WSe2, recoiling W atom, 2H polytype, bonded to 6 Se, 150-atom cell at 0 K, at r2SCAN+rVV10's lattice, kicked along [-1 0.52 0.48 0.11], 36° from pointing at a bonded neighbour, on a line that passes 0.9 Å from the W atom 3.2 Å ahead, one trajectory after a recoil of 51.4 eV by r²SCAN molecular dynamics -> distance of the primary knock-on atom (PKA) from its initial position at 1058.43 fs 0.90 Å
GaP (space group F-43m), recoiling Ga atom, bonded to 4 P, 144-atom cell at 0 K, kicked along [1 1 0.17], 28° from pointing at a bonded neighbour, on a line that passes 0.5 Å from the Ga atom 3.8 Å ahead, one trajectory after a recoil of 35.7 eV by r²SCAN molecular dynamics -> distance of the primary knock-on atom (PKA) from its initial position at 57.6 fs 2.96 Å, distance of the primary knock-on atom (PKA) from its initial position at 86.4 fs 3.34 Å, distance of the primary knock-on atom (PKA) from its initial position at 130.55 fs 3.92 Å, distance of the primary knock-on atom (PKA) from its initial position at 194.48 fs 4.52 Å, distance of the primary knock-on atom (PKA) from its initial position at 291.74 fs 4.36 Å, distance of the primary knock-on atom (PKA) from its initial position at 434.2 fs 3.30 Å
InGaZnO4 (IGZO), O PKA, layered, Ga/Zn-ordered structure, axes b < a < c, bonded to 2 Ga and 2 Zn, 182-atom cell at 0 K, kicked about 3° off the line of one of its bonds, towards that neighbour, 3° from pointing at a bonded neighbour, 82° from the c axis, on a line that passes 0.1 Å from the Ga atom 1.9 Å ahead, one trajectory after a recoil of 35.7 eV by r²SCAN molecular dynamics (remark: may be off, as a trajectory didn't conserve energy well) -> distance of the primary knock-on atom (PKA) from its initial position at 312.73 fs 4.60 Å, distance of the primary knock-on atom (PKA) from its initial position at 470.23 fs 4.47 Å, distance of the primary knock-on atom (PKA) from its initial position at 702.72 fs 4.76 Å
WS2 (tungsten disulfide), S PKA, 2H polytype, bonded to 3 W, 150-atom supercell at 0 K, r2SCAN+rVV10 lattice, recoil along [0.8 -1 0.2 -0.14], 60° off a bond direction, passing 1.4 Å from the S atom 2.8 Å ahead, single trajectory at 14.3 eV recoil by r²SCAN molecular dynamics -> distance of the primary knock-on atom (PKA) from its initial position at 3.65 fs 0.34 Å, distance of the primary knock-on atom (PKA) from its initial position at 6.16 fs 0.56 Å, distance of the primary knock-on atom (PKA) from its initial position at 8.78 fs 0.78 Å, distance of the primary knock-on atom (PKA) from its initial position at 11.56 fs 1.00 Å, distance of the primary knock-on atom (PKA) from its initial position at 17.73 fs 1.44 Å, distance of the primary knock-on atom (PKA) from its initial position at 26.43 fs 1.99 Å